Simulation summary

| Crystal | Space group | Method | Calculated lowest direct energy gap at the G0W0 level including spin–orbit interaction [eV] | Calculated G₀W₀+SOC gap difference E_g(direct) − E_g(fundamental) [eV] |
|---|---|---|---|---|
| Pb2Sb2Te5 | P-3m1 | G₀W₀@r²SCAN (with r²SCAN's spin-orbit coupling added) | 0.21 | 0.00 |
| ZnSnF4 | C2 | G₀W₀@r²SCAN (with r²SCAN's spin-orbit coupling added) | 6.04 | 0.00 |
| Ruddlesden–Popper Zr2Ba3O7 | - | G₀W₀@r²SCAN (with r²SCAN's spin-orbit coupling added) | 5.40 | 0.18 |
| CdGeSbP | Cc | G₀W₀@r²SCAN (with r²SCAN's spin-orbit coupling added) | 0.68 | 0.00 |
| ScSb15O24 | Pm | G₀W₀@r²SCAN (with r²SCAN's spin-orbit coupling added) | 4.00 | 0.07 |
| Ca4Li2Si4O13 | P-1 | G₀W₀@r²SCAN | 7.71 | 0.02 |
| chalcopyrite CdSiAs2 | - | G₀W₀@r²SCAN (with r²SCAN's spin-orbit coupling added) | 1.53 | 0.00 |
| K4(CO3)2·3H2O | C2/c | G₀W₀@r²SCAN | 7.88 | 0.08 |